strontium lanthanum hafnium oxide (SrLa₂HfO₆) in R3̄, no. 148; LDA (remark: doubtful: it includes the strain energy of another functional's geometry); ΔE_f: -3.69 eV atom⁻¹
YGeNO2 in Imma; r2SCAN; crystal density: 6.404 g cm⁻³; avg. NN distance r_NN: 1.998 Å; cell length a: 5.313 Å; lattice parameter b: 7.412 Å; c-axis lattice parameter: 5.466 Å; average distance from the Y site to its 11 nearest neighbors: 2.641 Å
ordered RuGe₀.₂Si₀.₈ in P4/mmm, no. 123; MS2 (remark: doubtful: it includes the strain energy of another functional's geometry); ΔE_f: -0.52 eV atom⁻¹
Na₂RhO₂F in P3̄m1, no. 164; PET-OMat-S (machine-learned potential); volume: 11.6 Å^3/atom
BaLaZn₂In₂ intermetallic in P3̄m1, no. 164; MACE-MPA-0 (machine-learned potential) (remark: doubtful: the cell and its end members may not have kept one structure); ΔE_mix vs. P6/mmm BaLaZn₄ and P6/mmm BaLaIn₄: -45.45 meV/atom
TiCr₂CN₂ in P3m1, no. 156; HSE06 (remark: doubtful); elastic stiffness constant C44: 174.8 GPa; Poisson's ratio from the Hill-averaged bulk and shear moduli: 0.227; isotropic aggregate V_P: 9.668 km s⁻¹; transverse acoustic velocity v_T in polycrystalline form: 5.746 km s⁻¹; elastic Debye temperature θ_D: 922.7 K
CdY2Ag in Fm-3m; LDA (remark: without LO-TO splitting); ω_max(Γ): 149 cm-1
HfCoZn intermetallic in Cmcm, no. 63; r²SCAN+rVV10; N(E) within ~0.2 eV of E_F: 0.487 states/eV per atom
disodium diselenide (NaSe) in C2/m, no. 12, same cell size and shape as NaS; GLLB-SC; calculated bandgap energy: 1.89 eV
ordered CoNiAs₀.₇₅P₀.₂₅ in I4mm, no. 107; PBEsol; maximum phonon frequency at Γ (simulation cell): 449.3 cm-1; ΔE_mix vs. P4/nmm CoNiP and P4/nmm CoNiAs: 6.844 meV/atom
K3Na6As2P in Immm, -3% biaxial strain in the (010) plane; PET-OMat-S (machine-learned potential); lowest ω_opt(Γ) (< 0 if imaginary): 59.14 cm-1
nickel lead fluoride (NiPbF₆) in R3̄, no. 148; LDA (remark: doubtful: it includes the strain energy of another functional's geometry); ΔE_f: -1.96 eV atom⁻¹